Simulation summary

GaI (Cmcm) by HSE06+D3 -> formation energy -0.34 eV per atom
LaPt2Ga4 (I4/mmm) by r²SCAN+rVV10 -> atomic volume 20.4 Å3/atom
La2Ru3Ge3 (P4/nmm), (001) surface by r2SCAN -> E_surf 0.42 J m⁻²
Ac2O2Te (P-3m1) by DD-r²SCANH with spin-orbit coupling -> computed band gap Eg 2.16 eV